Simulation summary

DFT-r2SCAN predicts that Sr2Ni3Zn2 in C2/m has a CIELAB lightness L* of 79, a CIELAB a* (+ red, − green) of 0.00, a b* coordinate in CIELAB colour space of 1 and a chroma C* of 1. DFT-r2SCAN gives rhombohedral HfPd4Al3 in R-3m, #166 a K0 of 167 GPa. DFT-r2SCAN gives monoclinic Cu8Zn3 in C2/m, #12 a R at λ = 450 nm of 45 %, a R at λ = 550 nm of 80 %, a R at λ = 633 nm of 94 % and a R at λ = 650 nm of 95 %. DFT-r2SCAN predicts that tetragonal Ca2Cu3ZnGe4 in P-4m2, #115 has a CIELAB lightness L* of 72, a CIELAB a* (+ red, − green) of 10, a b* coordinate in CIELAB colour space of 4 and a chroma C* of 11. DFT-r2SCAN gives monoclinic ZrTi5C6 in C2/m, #12 a R at λ = 450 nm of 45 %, a R at λ = 550 nm of 46 %, a R at λ = 633 nm of 47 % and a R at λ = 650 nm of 47 %. r²SCAN+U predicts that monoclinic CeBr2Cl in P21/m, #11 has an electron effective mass mn* (density of states) of 33 m_e, a CB effective density of states at 300 K of 4.7e+21 cm⁻³, a spacing of the two lowest conduction bands in the spin channel of the CBM of 0.00 eV, an energy offset to the CBM of the other spin channel of 0.89 eV, an effective hole mass of 33 m_e and a hole density-of-states effective mass of 18 m_e. DFT-r2SCAN gives orthorhombic strontium germanate in P212121, #19 a mean Bader atomic volume of strontium of 17.6 Å³, a mean Bader atomic volume of germanium of 7.8 Å³ and a mean Bader atomic volume of oxygen of 16.5 Å³. DFT-r2SCAN predicts that tetragonal Hf2MnGa in P4/mmm, #123 has a bare plasma frequency ωpl of 2.81 eV, an rms electron group velocity at EF of 5.28 ×10⁵ m/s, a ρ0λ product of 33.8 ×10⁻¹⁶ Ω m², a minimum unscreened plasma frequency of 2.72 eV, a largest intraband plasma frequency of 2.97 eV and a best-axis ρλ of 27.7 ×10⁻¹⁶ Ω m². DFT-r2SCAN gives hexagonal Ba2Mg2GeSi in P-6m2, #187 a number of electrons in occupied 5p states per Ba atom of 6.0, a mean energy of the filled barium 5p states measured from the valence band edge of -13.87 eV, a number of electrons in occupied 4s states per Ge atom of 1.7, a mean energy of the filled germanium 4s states measured from the valence band edge of -7.79 eV, a number of electrons in occupied 4p states per Ge atom of 4.4 and a mean energy of the filled germanium 4p states measured from the valence band edge of -1.42 eV. DFT-r2SCAN gives LaNiZn in Pnma a number of electrons in occupied 3d states per Zn atom of 9.9 and an EF-referenced center of mass of the occupied Zn 3d partial DOS of -7.18 eV. r²SCAN+rVV10 predicts that monoclinic Rb2US2Cl4 in C2/m, #12 has a Cl quadrupolar coupling constant CQ (absolute value) of 9.83 MHz and a frequency of the uppermost Cl NQR line of 5.61 MHz. r²SCAN+rVV10 predicts that monoclinic V2Se9 in C2/c, #15 has an electron effective mass mn* (density of states) of 3.0 m_e, a CB effective density of states at 300 K of 1.3e+20 cm⁻³, a spacing of the two lowest conduction bands in the spin channel of the CBM of 0.00 eV, an effective hole mass of 5.8 m_e, a hole density-of-states effective mass of 6.8 m_e and a valence-band effective DOS at 300 K of 4.5e+20 cm⁻³. DFT-r2SCAN predicts that tetragonal LaCrFeP2 in I-4m2, #119 has a saturation magnetisation μ_0M_s of 0.51 T and a spin polarization P at the Fermi energy of -3 %. DFT-r2SCAN gives ZrNi4Al3 in R-3m an interband contribution to ε2 at 3 eV of 9.2 and an interband contribution to ε2 at 5 eV of 8.7. r²SCAN+rVV10 gives tetragonal Ba4BiP in P4/mmm, #123 an interstitial electron count per f.u. of 0.11. DFT-r2SCAN predicts that monoclinic Cr5Te2Se6 in C2/m, #12 has a ρλ product along the least favorable axis of 54.6 ×10⁻¹⁶ Ω m² and a degree of spin polarization of the current of 68 %.